DFT results

the gas-phase dissociation MnF3 → MnF2 + F by B2GP-PLYP-D3(BJ)//ωB97X-D3(BJ) (remark: not checked against measurements) → 0 K bond dissociation energy 2.93 eV